Formula; System; Functional; Remark; Energy change on dissociation at 0 K [eV]
gas-phase dissociation Hhfac⁻ → CF3CCHC(O)CF3⁻ + OH; parent molecule: hexafluoroacetylacetone (enol); ωB97M-V//ωB97X-D3(BJ); not checked against measurements; 3.77